hcp Ru Σ13 (31-40)[0001] symmetric tilt grain boundary containing Mg, Ru substitutional site, 2.2 Å off the boundary plane, 1 solute/0.83 nm² / DFT-r2SCAN (remark: this method missed its lab check) / energy of the segregated solute minus that of the solute on a substitutional site in bulk Ru: -0.60 eV
non-crystalline In–Ga–Zn oxide with [In]:[Ga]:[Zn] = 1:2:1, Ga atom (neighbours O at 1.80, 1.85 and 1.86 Å; H at 1.58 Å; nearest metal Zn at 2.98 Å; 1.58 Å from the defect) at an O vacancy with one H 2.4 Å away (charge -1; as H on metal; the missing O was bonded to 3 Ga; the metals nearest to the vacant site are Ga at 1.4 Å, Zn at 2.0 Å, Ga at 2.3 Å, Zn at 3.0 Å and Ga at 3.2 Å) / DFT-r2SCAN (remark: such values missed their lab check; a learned potential made the glass; metals trap two of the electrons, and in HSE06 such forms are almost never as stable as charge +1) / ⁷¹Ga quadrupole coupling constant (C_Q): 9.6 MHz / quadrupolar asymmetry: 0.74
diffusion of the pair of substitutional As and a vacancy on Si sites along the (110) twin boundary in MnP-type NiSi / DFT-PBEsol (remark: not checked against measurements) / migration energy barrier in the [001] direction: 2.01 eV / migration energy barrier in the [1-10] direction: 2.01 eV / lowest-direction migration energy relative to bulk: 0.42 eV / migration barrier in the easiest direction minus the bulk's, plus the segregation energy: -0.37 eV
aqueous cleavage of the Ge-Ge bond of GeH2-Ge on an edge of a ten-atom cage cut from germanium and capped with H, as on a (100) face (a cluster model of germanium) by F⁻, 3 extra explicit H2O, [etchant] = 1 M, direct route, no adduct / LC-ωPBE-D3(BJ)/SMD//B3LYP-D4 (remark: this method missed its lab check; no saddle was found, so a constrained structure stands in for it) / free energy of TS1 (forming Ge-F, breaking Ge-Ge) relative to isolated reactants at 25 °C: 168.6 kJ/mol / ΔG‡(TS2) with respect to the separated reactants for Ge–O bond formation at 25 °C: 165.9 kJ/mol
ALD surface step Ru(CH3C(O)CHC(CH2)O)* → Ru* + CH3C(O)CHC(CH2)O* on the Al/Ru-terminated RuAl(110) slab / rev-vdW-DF2 (remark: the saddle has no imaginary mode on a rigid slab) / ruthenium-oxygen distance in the activated complex (bond being broken): 2.33 Å / transition-state net Bader charge of the adsorbate: -2.04 e / ZPE correction to the forward barrier: 0.00 eV
monoclinic HfO2, Ti(Hf)–F(i) pair, charge -2, spin 1/2, about C1 symmetry, nucleus: Ti with 7 O at 1.97 to 2.39 Å, part of the defect and with the most spin / PBEsol on HSE06 geometries (remark: transition-metal guests' couplings missed their lab check; much of the isotropic part may be the PAW potential's error; the orbital term is left out, and may be large) / ⁴⁷Ti isotropic hyperfine coupling constant: 30.5 MHz
orthorhombic perovskite PbZrO3 (space group Pbam), Bi(Zr) center, at the chemical-potential limit giving the lowest formation energy, Δμ(Bi) = -1.56 eV, Δμ(Zr) = -9.04 eV (elemental references) / r2SCAN with HSE06 band edges (remark: not checked against measurements) / energy of formation for net charge -1 with the electron chemical potential at the VBM: 2.33 eV / energy of formation for net charge -2 with the electron chemical potential at the VBM: 6.12 eV / energy of formation for net charge -3 with the electron chemical potential at the VBM: 9.40 eV / formation energy for EF in the middle of the band gap: 0.40 eV
α-cristobalite SiO2(101) surface with 4.9 single silanol groups/nm², reaction O-SiH3* + HCOOH → O-SiH2(O2CH)* + H2 (co-reactant's ligand exchange; following O-H* + SiH3(NiPr2) → O-SiH3* + HNiPr2; the grafted Si is bonded to one O of the surface), A_cell = 1.63 nm² / rev-vdW-DF2//r2SCAN+rVV10 (remark: not checked against measurements) / E_ads before reaction (negative = bound): -0.73 eV / reaction energy from separated reactants to separated products: -0.83 eV / ΔE from infinitely separated reactants to infinitely separated products for the best of the sites tested: -1.20 eV / energy of the adsorbed products relative to the separated reactants, prior to desorption: -0.87 eV / desorption energy E_des of the gaseous product: 0.03 eV
gaseous TeHEt, name: ethylhydridotellurium / binary-encounter-Bethe (BEB) theory on G0W0 levels//ωB97X-D3(BJ) (remark: not checked against measurements) / E(σ_max) for electron-impact ionization: 60 eV
amorphous GaF3 (a-GaF3), ligand transfer F* + Si(CH3)4 → CH3* + SiF(CH3)3, which hands CH3 to a top Ga atom (originally bonded to 5 F), 1.39 nm² slab cell / ωB97M-V//r2SCAN+rVV10 (remark: r2SCAN+rVV10 missed its lab check on barriers; one site of one small amorphous model) / forward activation barrier starting from the adsorbed reactant: 0.94 eV / ΔETS (relative to the separated reactants): 0.40 eV / activation energy of the reverse reaction, measured from the adsorbed products: 1.42 eV
ZrO2 (polar orthorhombic, No. 29) doped with Mg and Ta on 3.12% and 6.25% of the cation sites respectively, stress-free, single Zr29Ta2MgO64 special quasirandom structure, collective polarization reversal through the nonpolar tetragonal intermediate / HSE06 on r2SCAN+rVV10 geometries (remark: not checked against measurements) / ferroelectric switching barrier: 37.6 meV per formula unit
pseudomorphic Si0.75Ge0.25/Si(001), Si atom (bonded to 3 Si at 2.34 to 2.43 Å; 2.1 Å from the defect's centre; 7.6 Å into the Si0.75Ge0.25 from the other interface) at a Si vacancy (charge -2; 7.6 Å into the Si0.75Ge0.25 from the interface) in a stack / HSE06 ΔSCF (remark: atoms' shifts narrowly missed their lab check; one small model of the interface; the frozen core made Si's shifts 12% too large in test molecules) / ΔEB(Si 2p) with respect to the mean EB inside the Si0.75Ge0.25 without the defect: -0.91 eV
metathesis reaction GeCl4 + Ga(CH3)3 → GeCl3CH3 + Ga(CH3)2Cl in the gas phase / PW6B95-D3(BJ)//ωB97X-D3(BJ) (remark: not checked against measurements) / H(TS) − H(separated reactants) at 298 K on the singlet (S = 0) surface: 69.6 kJ/mol
gaseous AsCl2(hmds), name: (bis(trimethylsilyl)amino)dichloroarsine / PBE0-D3(BJ)//ωB97X-D3(BJ) (remark: not checked against measurements) / VIE: 8.87 eV / adiabatic ionization energy (AIE): 8.38 eV / adiabatic electron affinity (EA_a): 1.65 eV / VDE (anion): 3.44 eV
reaction CH2C* + O* → CHC* + OH* on the Ir(100) surface / harmonic transition-state theory on RPBE//rev-vdW-DF2 (remark: a stray imaginary mode, so a lower structure may lie near) / 200 °C forward rate constant per site at unit coverages, log10(k/s⁻¹): 3.3 / 300 °C forward rate constant per site at unit coverages, log10(k/s⁻¹): 5.1 / 400 °C forward rate constant per site at unit coverages, log10(k/s⁻¹): 6.4 / log10 of the reverse rate constant in s⁻¹ at 300 °C, per site at unit coverages: 2.5
a-In-Zn-O (cation ratio In:Zn = 2:1), H atom (of a hydroxyl; nearest O at 0.986 and 1.67 Å; its O has Zn at 1.93 Å (which has 4 O), Zn at 2.19 Å (5 O), In at 2.44 Å (6 O)) at interstitial H (charge -1; as a hydroxyl; nearest metals Zn at 2.5 Å, Zn at 2.6 Å, In at 2.7 Å, In at 2.8 Å and In at 2.9 Å) / HSE06 on r2SCAN geometries (remark: such values missed their lab check, which had only other elements; a learned potential made the glass; metals trap two of the electrons, and in HSE06 such forms are almost never as stable as charge +1; includes a lasting rearrangement of the glass) / C_Q (e²qQ/h) of ²H: 0.223 MHz / quadrupolar asymmetry: 0.04